First-principles data

r²SCAN+rVV10 gives lanthanum oxysulfide (0001) with a niobium(111) overlayer (remark: this method failed a lab check: work of separation) an ideal work of separation of 1.78 J m⁻².